Relaxed structures from a DFT study of these cases:
- an O vacancy with added 2 F near the interface of amorphous ZrO2 on amorphous Al2O3
- an O vacancy near the interface of amorphous ZrO2 on amorphous Al2O3

They can include metastable forms and reference structures, such as a clean host or a free molecule. Learned potentials proposed many of the starting structures, and made any amorphous part.

A periodic cell (Al52F2O157Zr40, charge +4), relaxed in r2SCAN:
251
Lattice="11 0 0 0 11 0 0 0 23.5601" pbc="T T T"
O 0.672 4.475 0.07
Zr 0.006 6.502 0.193
Zr 1.09 9.431 0.317
Zr 4.571 2.245 0.447
O 2.3 0.103 0.502
O 9.554 3.073 0.497
O 3.846 5.333 0.497
O 6.923 7.153 0.557
Zr 8.045 1.79 0.8
O 9.851 8.108 1.043
Zr 7.917 8.825 1.03
Zr 4.396 9.981 1.033
O 8.465 10.901 1.4
O 1.352 7.594 1.463
O 4.293 7.717 1.451
O 0.779 1.846 1.586
O 7.432 4.915 1.557
O 6.2 9.736 1.788
Zr 5.392 5.747 1.911
O 4.273 1.026 1.994
O 4.969 3.644 2.08
Zr 10.939 3.674 2.077
O 10.188 5.698 2.091
O 0.589 9.893 2.278
O 6.899 1.615 2.601
Zr 2.015 0.56 2.708
O 1.699 4.222 2.743
O 3.204 9.8 2.702
Zr 10.658 8.081 2.954
O 8.453 8.94 3.121
Zr 8.391 5.309 3.293
Zr 2.948 7.861 3.285
Zr 7.392 10.752 3.329
O 3.942 6.105 3.399
O 6.71 6.623 3.433
O 9.499 3.499 3.549
Zr 5.15 2.343 3.636
O 1.219 6.982 3.959
O 3.29 1.541 4.117
O 8.937 0.669 4.297
O 7.034 3.975 4.252
Zr 2.615 4.785 4.333
O 9.414 6.937 4.34
O 0.913 0.743 4.375
O 6.116 9.603 4.533
O 4.424 3.918 4.776
Zr 7.533 7.906 4.887
O 10.955 8.955 4.867
Zr 8.37 2.501 5.066
O 3.439 8.374 5.219
O 6.4 1.605 5.272
O 1.658 3.297 5.426
Zr 10.414 10.788 5.463
O 8.565 9.467 5.807
Zr 2.293 1.364 5.928
O 7.593 6.076 5.93
Zr 0.057 7.14 5.933
Zr 5.976 4.706 5.97
O 1.835 5.774 6.025
Zr 4.795 9.552 6.089
O 10.1 2.033 6.247
O 10.308 5.186 6.196
O 4.127 0.445 6.416
O 4.706 6.237 6.555
O 1.249 10.81 6.641
O 6.475 8.301 6.733
O 7.768 3.579 6.764
Zr 0.802 4.064 7.083
O 4.996 3.37 7.264
O 1.291 8.136 7.284
Zr 2.958 6.87 7.378
Zr 5.845 1.453 7.48
Zr 8.734 5.277 7.547
O 9.984 10.523 7.534
O 7.862 0.864 7.583
O 9.719 7.303 7.696
Zr 7.985 9.744 7.717
O 1.777 2.363 7.805
O 5.932 10.366 7.944
O 4.063 8.586 7.977
Zr 9.638 1.633 8.218
O 6.576 5.473 8.284
O 10.156 3.737 8.388
O 1.453 5.588 8.431
Zr 5.838 7.34 8.427
Zr 0.752 9.858 8.396
O 4.34 1.154 9.098
Zr 5.145 4.217 9.121
O 4.019 6.111 9.086
O 2.378 10.71 9.125
O 6.389 2.51 9.25
O 7.591 8.246 9.152
O 0.179 0.843 9.435
O 8.828 5.598 9.583
Zr 4.289 10.086 9.568
Zr 2.297 1.75 9.749
O 3.253 3.681 9.674
Zr 9.676 7.436 9.908
O 9.129 10.095 9.925
O 8.99 2.18 10.059
O 0.543 8.556 10.095
Zr 2.155 5.27 10.229
F 5.376 8.274 10.242
O 0.944 3.655 10.644
Zr 9.68 3.984 10.641
O 5.915 10.748 10.731
Zr 5.68 1.756 10.997
O 5.531 4.01 11.12
O 10.838 6.045 11.122
O 3.263 9.6 11.236
Zr 7.59 9.661 11.171
Zr 10.196 0.686 11.312
O 2.706 7.018 11.332
O 3.733 1.665 11.433
O 8.649 7.837 11.585
O 1.34 1.299 11.698
Zr 1.563 8.918 11.948
O 8.21 0.445 11.982
O 10.233 2.592 12.199
O 8.328 4.364 12.153
O 2.958 5.939 12.221
F 6.544 6.359 12.228
Al 6.599 4.533 12.344
Al 0.927 3.053 12.355
O 10.907 10.052 12.394
Al 2.783 1.145 12.863
O 6.469 2.229 12.883
Al 10.832 6.188 12.912
Al 7.759 7.344 13.126
O 7.194 9.083 13.128
O 0.673 4.652 13.28
O 1.072 7.401 13.321
Al 8.164 1.412 13.516
O 2.077 10.468 13.543
O 2.232 2.79 13.559
O 4.295 0.592 13.741
O 9.18 6.254 13.691
O 9.796 0.73 13.963
Al 2.702 6.641 13.957
O 6.644 4.586 14.103
O 3.514 8.217 14.105
Al 0.284 10.716 14.148
Al 8.438 4.58 14.209
Al 5.622 1.566 14.322
O 8.707 2.86 14.475
O 4.393 5.861 14.522
Al 3.655 10.022 14.464
O 7.027 0.525 14.668
O 6.847 7.254 14.824
Al 6.926 9.751 14.751
Al 1.542 4.016 14.867
Al 4.981 7.561 15.06
O 0.848 1.21 15.157
Al 10.225 2.114 15.164
Al 5.363 4.591 15.3
O 1.987 5.749 15.328
O 5.267 9.433 15.271
O 10.809 9.659 15.466
O 5.197 2.764 15.579
O 10.855 3.832 15.578
O 8.218 9.19 15.823
O 8.44 5.195 15.99
O 3.183 10.852 15.985
Al 8.191 7.343 16.078
Al 2.206 1.336 16.249
O 2.424 3.17 16.189
O 9.962 7.082 16.395
O 9.651 1.228 16.57
Al 10.222 5.214 16.641
Al 9.305 10.424 16.573
O 4.325 7.284 16.718
Al 0.033 8.453 16.725
O 5.801 4.883 17.041
Al 2.257 6.255 17.033
Al 4.255 10.373 17.336
Al 5.489 2.371 17.362
O 1.62 7.924 17.367
Al 7.579 4.664 17.482
O 7.223 2.856 17.552
O 0.676 5.564 17.603
O 7.327 7.137 17.635
O 5.348 0.692 17.692
Al 8.486 1.657 17.773
O 7.977 10.989 17.785
Al 5.574 7.582 17.92
O 10.29 9.66 17.859
O 2.455 1.527 17.962
Al 2.517 3.369 17.983
O 9.542 4.384 18.149
O 3.141 5.174 18.118
O 5.432 9.291 18.151
O 2.87 10.086 18.452
O 4.357 3.147 18.571
Al 4.853 4.956 18.628
Al 6.738 10.319 18.804
Al 2.053 8.653 18.928
O 1.093 3.565 19.097
O 7.591 5.126 19.234
O 9.11 2.037 19.347
Al 0.077 5.096 19.274
O 5.284 6.57 19.305
Al 7.978 7.023 19.413
Al 10.604 10.367 19.449
Al 2.561 0.528 19.496
O 7.573 8.895 19.601
O 0.747 0.65 19.736
O 9.71 6.839 19.659
Al 8.755 3.805 19.785
O 0.615 8.99 19.898
O 2.996 7.911 20.186
O 6.623 0.425 20.276
O 1.057 6.232 20.277
Al 0.821 2.333 20.367
O 5.284 4.424 20.416
O 2.611 2.058 20.468
Al 3.894 3.225 20.596
O 9.359 10.753 20.603
Al 8.191 1.248 20.718
O 10.216 4.192 20.728
Al 10.943 7.558 20.662
O 3.641 10.68 20.794
O 7.758 3.013 21.036
Al 2.648 6.31 21.049
Al 5.725 6.076 21.11
O 7.235 7.012 21.119
Al 7.176 8.758 21.313
O 2.927 4.54 21.368
Al 3.902 8.906 21.368
Al 5.21 0.306 21.454
O 4.971 2.224 21.601
O 5.585 9.392 21.655
Al 6.306 3.447 21.829
O 4.343 6.938 21.891
O 0.338 2.363 22.086
O 0.049 8.059 22.364
Al 9.427 10.604 22.357
O 8.37 0.998 22.501
Al 10.281 3.834 22.536
O 6.388 5.068 22.504
O 8.287 9.267 22.594
O 1.996 6.38 22.777
O 9.362 5.488 22.92
Al 2.463 4.526 23.145
O 3.111 8.866 23.055
O 10.993 10.91 23.055
O 5.076 0.353 23.242
Al 1.212 1.474 23.423
O 2.698 2.743 23.43
O 6.501 2.725 23.507
Al 7.698 5.677 23.491
Al 3.506 7.062 23.53

A periodic cell (Al52F2O157Zr40, charge +3, net moment 1 μB), relaxed in HSE06:
251
Lattice="11 0 0 0 11 0 0 0 23.5601" pbc="T T T"
O 0.655 4.485 0.096
Zr 10.976 6.503 0.211
Zr 1.09 9.441 0.31
O 2.289 0.111 0.509
Zr 4.566 2.249 0.453
O 9.547 3.06 0.516
O 3.843 5.347 0.516
O 6.884 7.169 0.566
Zr 8.033 1.786 0.79
Zr 7.888 8.83 1.036
Zr 4.381 9.993 1.042
O 9.775 8.044 1.082
O 8.424 10.899 1.395
O 1.288 7.624 1.463
O 4.269 7.717 1.474
O 0.785 1.849 1.605
O 7.41 4.947 1.556
O 6.173 9.74 1.801
Zr 5.39 5.755 1.913
O 4.258 1.026 1.996
O 4.957 3.638 2.095
Zr 10.933 3.678 2.081
O 10.178 5.654 2.089
O 0.557 9.92 2.252
O 6.89 1.613 2.593
Zr 2.017 0.564 2.706
O 3.171 9.791 2.695
O 1.677 4.214 2.786
Zr 10.663 8.132 2.946
O 8.434 8.965 3.121
Zr 8.393 5.319 3.277
Zr 2.97 7.858 3.308
Zr 7.385 10.759 3.328
O 3.939 6.09 3.403
O 6.719 6.633 3.428
O 9.492 3.507 3.544
Zr 5.161 2.332 3.63
O 1.223 7.059 3.951
O 3.303 1.532 4.122
O 8.953 0.664 4.247
O 7.04 3.966 4.227
Zr 2.668 4.732 4.333
O 9.424 6.952 4.303
O 0.939 0.719 4.38
O 6.127 9.599 4.535
O 4.461 3.89 4.789
Zr 7.564 7.918 4.865
O 10.934 8.968 4.872
Zr 8.378 2.485 5.026
O 3.493 8.357 5.221
O 6.437 1.578 5.254
O 1.706 3.268 5.449
Zr 10.405 10.803 5.459
O 8.553 9.504 5.801
Zr 2.311 1.323 5.926
Zr 6.035 4.683 5.95
O 7.635 6.067 5.874
Zr 0.107 7.165 5.909
O 1.898 5.769 5.98
Zr 4.841 9.535 6.097
O 10.078 1.957 6.208
O 10.401 5.204 6.172
O 4.157 0.422 6.42
O 4.753 6.201 6.546
O 1.248 10.79 6.632
O 7.842 3.598 6.699
O 6.505 8.273 6.705
Zr 0.856 4.054 7.074
O 5.124 3.327 7.251
Zr 3.018 6.844 7.335
O 1.352 8.105 7.273
Zr 5.876 1.395 7.499
Zr 8.804 5.293 7.457
O 10.011 10.5 7.528
O 7.886 0.844 7.625
O 9.762 7.337 7.623
Zr 8.021 9.723 7.721
O 1.765 2.314 7.791
O 5.965 10.322 7.929
O 4.109 8.538 7.968
Zr 9.701 1.589 8.2
O 6.643 5.456 8.225
O 10.202 3.705 8.322
O 1.566 5.538 8.403
Zr 5.885 7.312 8.389
Zr 0.78 9.83 8.387
O 4.398 1.07 9.136
Zr 5.3 4.179 9.098
O 4.104 6.056 9.074
O 7.607 8.2 9.113
O 2.418 10.672 9.074
O 6.425 2.457 9.28
O 0.221 0.779 9.438
O 3.387 3.573 9.486
O 8.898 5.618 9.451
Zr 4.298 10.016 9.599
Zr 2.329 1.692 9.728
Zr 9.679 7.431 9.898
O 9.122 10.035 9.894
O 9.09 2.133 10.017
Zr 2.375 5.13 10.112
O 0.549 8.539 10.097
F 5.38 8.214 10.211
O 1.145 3.626 10.601
Zr 9.671 4.012 10.574
O 5.92 10.692 10.77
Zr 5.638 1.706 10.98
O 5.442 3.982 11.121
O 10.749 5.995 11.113
O 3.234 9.56 11.221
Zr 7.643 9.67 11.186
Zr 10.228 0.774 11.326
O 2.703 6.947 11.306
O 3.708 1.666 11.421
O 8.639 7.804 11.557
O 1.346 1.294 11.687
O 8.22 4.276 11.835
O 8.223 0.477 11.955
Zr 1.526 8.96 11.962
O 10.304 2.698 12.12
O 3.029 6.009 12.163
F 6.55 6.288 12.236
Al 0.999 3.096 12.329
Al 6.582 4.396 12.348
O 10.91 10.082 12.386
Al 2.774 1.151 12.873
O 6.44 2.278 12.858
Al 10.845 6.123 12.882
Al 7.758 7.282 13.105
O 7.287 9.059 13.124
O 0.808 4.685 13.244
O 1.083 7.37 13.252
Al 8.165 1.441 13.485
O 2.229 2.759 13.583
O 9.169 6.125 13.631
O 2.072 10.488 13.558
O 4.296 0.611 13.73
O 9.847 0.828 13.868
Al 2.691 6.651 14.022
O 6.664 4.585 14.104
O 3.469 8.228 14.132
Al 0.276 10.756 14.166
Al 5.617 1.591 14.316
O 8.699 2.893 14.414
Al 8.42 4.608 14.382
O 4.384 5.875 14.498
Al 3.665 10.037 14.476
O 7.032 0.541 14.607
Al 6.944 9.762 14.71
O 6.88 7.243 14.819
Al 1.512 4.023 14.88
Al 4.984 7.576 15.062
O 5.289 9.427 15.149
O 0.816 1.208 15.222
Al 10.216 2.151 15.151
Al 5.364 4.631 15.304
O 1.957 5.763 15.364
O 10.755 9.678 15.449
O 5.199 2.795 15.566
O 10.807 3.871 15.552
O 8.171 9.232 15.861
O 3.209 10.883 15.996
O 8.408 5.218 16.066
Al 8.161 7.398 16.124
O 2.387 3.185 16.215
Al 2.193 1.355 16.273
O 9.929 7.113 16.376
O 9.551 1.256 16.515
Al 9.267 10.454 16.6
Al 10.195 5.215 16.693
O 4.386 7.324 16.711
Al 0.001 8.483 16.719
O 5.778 4.879 17.06
Al 2.162 6.249 17.077
Al 5.47 2.442 17.369
O 1.586 7.946 17.374
Al 4.208 10.462 17.414
O 7.204 2.894 17.578
Al 7.561 4.711 17.573
O 0.621 5.579 17.641
O 5.328 0.763 17.706
O 7.306 7.15 17.669
O 7.969 0.016 17.836
Al 8.458 1.692 17.787
Al 5.562 7.636 17.945
O 10.291 9.706 17.857
O 2.457 1.531 17.985
Al 2.491 3.383 18.012
O 3.106 5.208 18.135
O 5.407 9.357 18.149
O 9.512 4.402 18.18
O 2.821 10.103 18.48
O 4.321 3.187 18.581
Al 4.814 4.998 18.64
Al 6.726 10.336 18.838
Al 2.014 8.663 18.945
O 1.088 3.562 19.138
Al 0.062 5.056 19.29
O 7.527 5.147 19.311
O 5.254 6.61 19.323
O 9.08 2.054 19.361
Al 2.539 0.537 19.539
Al 7.927 7.011 19.466
Al 10.588 10.386 19.464
O 7.5 8.894 19.63
O 9.646 6.898 19.718
O 0.73 0.664 19.77
Al 8.722 3.836 19.803
O 0.578 8.998 19.915
O 2.944 7.919 20.214
O 6.599 0.428 20.313
O 1.007 6.232 20.308
Al 0.848 2.346 20.398
O 5.221 4.446 20.438
O 2.615 2.038 20.519
Al 3.856 3.24 20.624
O 9.334 10.757 20.61
Al 8.173 1.261 20.724
Al 10.904 7.568 20.684
O 10.184 4.196 20.758
O 3.635 10.661 20.808
O 7.729 3.015 21.049
Al 5.697 6.083 21.111
Al 2.601 6.316 21.072
O 7.196 7.031 21.179
Al 7.142 8.773 21.343
O 2.879 4.548 21.4
Al 3.885 8.904 21.38
Al 5.179 0.306 21.475
O 4.947 2.244 21.635
O 5.559 9.397 21.715
Al 6.281 3.458 21.834
O 4.31 6.947 21.899
O 0.341 2.378 22.114
O 0.034 8.068 22.398
Al 9.416 10.61 22.359
O 8.372 1.01 22.507
O 6.36 5.072 22.514
Al 10.266 3.836 22.553
O 8.269 9.281 22.615
O 1.976 6.39 22.814
O 9.342 5.49 22.944
O 3.099 8.874 23.082
O 10.984 10.904 23.059
Al 2.449 4.539 23.171
O 5.052 0.366 23.263
Al 1.212 1.491 23.441
O 6.491 2.725 23.52
O 2.698 2.763 23.47
Al 7.67 5.706 23.479
Al 3.498 7.068 23.54

A periodic cell (Al52F2O157Zr40, charge +2), relaxed in HSE06:
251
Lattice="11 0 0 0 11 0 0 0 23.5601" pbc="T T T"
O 0.66 4.485 0.096
Zr 10.979 6.504 0.208
Zr 1.082 9.443 0.322
O 2.283 0.114 0.499
Zr 4.573 2.258 0.453
O 9.551 3.059 0.508
O 3.838 5.348 0.51
O 6.901 7.167 0.566
Zr 8.036 1.787 0.785
Zr 7.899 8.83 1.039
Zr 4.381 9.995 1.024
O 9.796 8.059 1.082
O 8.424 10.9 1.388
O 1.302 7.612 1.466
O 4.277 7.717 1.458
O 0.789 1.857 1.601
O 7.414 4.944 1.566
O 6.173 9.737 1.79
Zr 5.388 5.758 1.917
O 4.252 1.037 1.991
O 4.964 3.648 2.083
Zr 10.927 3.684 2.09
O 10.179 5.662 2.095
O 0.562 9.909 2.261
O 6.881 1.618 2.577
Zr 2.017 0.571 2.709
O 3.166 9.798 2.656
O 1.659 4.208 2.826
Zr 10.668 8.102 2.962
O 8.428 8.963 3.124
Zr 8.379 5.315 3.302
Zr 2.966 7.865 3.286
Zr 7.367 10.764 3.319
O 3.933 6.098 3.394
O 6.711 6.632 3.432
O 9.478 3.498 3.543
Zr 5.154 2.353 3.637
O 1.242 7.015 3.961
O 3.301 1.537 4.125
O 7.024 3.965 4.236
O 8.935 0.643 4.25
O 9.428 6.946 4.308
O 0.93 0.738 4.372
Zr 2.639 4.779 4.366
O 6.143 9.613 4.549
O 4.446 3.92 4.78
Zr 7.567 7.925 4.878
O 10.954 8.953 4.87
Zr 8.364 2.469 5.037
O 6.421 1.576 5.23
O 3.499 8.428 5.153
O 1.721 3.305 5.495
Zr 10.404 10.797 5.462
O 8.578 9.467 5.828
Zr 2.304 1.346 5.93
O 7.645 6.059 5.863
Zr 0.115 7.151 5.938
Zr 6.017 4.707 5.963
O 1.898 5.796 6.043
Zr 4.829 9.539 6.102
O 10.051 1.922 6.211
O 10.423 5.181 6.187
O 4.146 0.428 6.426
O 4.715 6.214 6.559
O 1.238 10.812 6.619
O 7.836 3.588 6.701
O 6.491 8.275 6.707
O 5.099 3.339 7.244
Zr 0.903 4.093 7.16
O 1.355 8.119 7.285
Zr 3.001 6.831 7.443
Zr 5.853 1.403 7.515
Zr 8.811 5.262 7.471
O 10.004 10.498 7.532
O 7.865 0.861 7.588
O 9.787 7.258 7.653
Zr 8.005 9.75 7.739
O 1.796 2.33 7.812
O 5.96 10.331 7.946
O 4.105 8.544 7.982
Zr 9.671 1.597 8.212
O 6.634 5.457 8.192
O 10.223 3.704 8.328
Zr 5.887 7.316 8.4
Zr 0.78 9.847 8.385
O 1.599 5.566 8.49
O 4.379 1.083 9.146
Zr 5.265 4.192 9.097
O 4.151 6.064 9.106
O 7.642 8.191 9.094
O 2.409 10.688 9.066
O 6.405 2.459 9.261
O 0.203 0.801 9.429
O 8.852 5.555 9.486
O 3.384 3.598 9.58
Zr 4.287 10.033 9.624
Zr 2.339 1.71 9.747
Zr 9.67 7.378 9.905
O 9.02 10.191 9.865
O 9.047 2.185 10.017
O 0.465 8.586 10.063
F 5.427 8.261 10.22
Zr 2.374 5.186 10.29
O 1.067 3.67 10.637
Zr 9.696 4.001 10.632
O 5.904 10.726 10.786
Zr 5.644 1.74 11.001
O 5.552 3.996 11.106
O 10.696 6.014 11.139
O 2.541 7.056 11.178
O 3.233 9.659 11.246
Zr 7.608 9.693 11.187
Zr 10.208 0.722 11.309
O 3.721 1.702 11.449
O 8.628 7.848 11.546
O 1.351 1.294 11.672
Zr 1.545 8.91 11.93
O 8.222 0.467 11.982
O 8.318 4.327 12.049
O 10.275 2.616 12.136
O 3.049 6.064 12.119
F 6.574 6.332 12.228
Al 0.959 3.07 12.346
Al 6.619 4.493 12.347
O 10.908 10.068 12.368
Al 2.767 1.135 12.869
O 6.447 2.227 12.876
Al 10.839 6.15 12.91
Al 7.774 7.33 13.119
O 7.266 9.083 13.136
O 0.698 4.646 13.257
O 1.063 7.389 13.281
Al 8.163 1.414 13.518
O 2.217 2.763 13.572
O 2.06 10.465 13.556
O 4.282 0.591 13.739
O 9.173 6.211 13.675
O 9.82 0.771 13.924
Al 2.72 6.614 13.893
O 6.667 4.58 14.101
O 3.483 8.211 14.11
Al 0.273 10.723 14.155
Al 5.611 1.562 14.32
Al 8.444 4.588 14.287
O 8.703 2.865 14.448
O 4.407 5.857 14.49
Al 3.647 10.013 14.469
O 7.021 0.519 14.65
Al 6.927 9.74 14.743
O 6.864 7.259 14.819
Al 1.507 4.02 14.866
Al 4.96 7.553 15.056
O 0.826 1.19 15.201
Al 10.223 2.124 15.164
O 5.267 9.417 15.198
Al 5.37 4.61 15.293
O 1.99 5.751 15.298
O 10.764 9.658 15.457
O 5.203 2.773 15.571
O 10.823 3.836 15.574
O 8.183 9.209 15.864
O 8.424 5.199 16.027
O 3.198 10.869 15.991
Al 8.171 7.363 16.104
O 2.398 3.173 16.197
Al 2.196 1.347 16.259
O 9.935 7.094 16.394
O 9.594 1.236 16.549
Al 9.284 10.435 16.59
Al 10.213 5.201 16.67
O 4.345 7.295 16.713
Al 0.01 8.46 16.719
O 5.791 4.868 17.048
Al 2.218 6.249 17.015
Al 5.482 2.417 17.366
O 1.598 7.932 17.364
Al 4.216 10.432 17.385
Al 7.576 4.7 17.539
O 7.216 2.879 17.572
O 0.665 5.559 17.599
O 5.336 0.735 17.714
O 7.301 7.137 17.651
O 7.972 0.004 17.826
Al 8.47 1.676 17.784
Al 5.553 7.612 17.924
O 10.297 9.686 17.86
O 2.464 1.528 17.974
Al 2.501 3.381 17.987
O 3.127 5.189 18.107
O 5.407 9.331 18.139
O 9.541 4.407 18.174
O 2.832 10.092 18.471
O 4.338 3.17 18.58
Al 4.831 4.981 18.627
Al 6.715 10.334 18.819
Al 2.022 8.65 18.931
O 1.109 3.553 19.13
Al 0.091 5.045 19.251
O 7.539 5.139 19.283
O 5.256 6.596 19.312
O 9.087 2.054 19.357
Al 7.925 7.011 19.445
Al 2.55 0.531 19.521
Al 10.597 10.377 19.458
O 7.494 8.896 19.62
O 9.641 6.917 19.712
O 0.739 0.658 19.761
Al 8.737 3.841 19.79
O 0.594 8.995 19.915
O 2.955 7.914 20.205
O 6.604 0.426 20.305
O 1.013 6.23 20.282
Al 0.861 2.339 20.391
O 5.233 4.439 20.434
O 2.625 2.027 20.515
Al 3.865 3.233 20.609
O 9.343 10.755 20.604
Al 8.178 1.261 20.716
O 10.201 4.197 20.748
Al 10.909 7.563 20.673
O 3.646 10.656 20.798
O 7.742 3.021 21.044
Al 5.7 6.079 21.104
Al 2.605 6.312 21.056
O 7.195 7.027 21.161
Al 7.144 8.769 21.332
O 2.886 4.544 21.387
Al 3.888 8.904 21.373
Al 5.186 0.308 21.469
O 4.956 2.243 21.625
O 5.563 9.395 21.719
Al 6.289 3.459 21.823
O 4.314 6.944 21.893
O 0.349 2.376 22.107
O 0.034 8.057 22.392
Al 9.414 10.606 22.352
O 8.37 1.007 22.5
Al 10.273 3.835 22.545
O 6.367 5.072 22.511
O 8.27 9.275 22.609
O 1.976 6.387 22.798
O 9.346 5.487 22.945
O 3.096 8.873 23.073
O 10.976 10.899 23.062
Al 2.453 4.539 23.159
O 5.055 0.374 23.256
Al 1.218 1.496 23.44
O 6.499 2.728 23.511
O 2.704 2.765 23.463
Al 7.676 5.695 23.489
Al 3.497 7.066 23.53
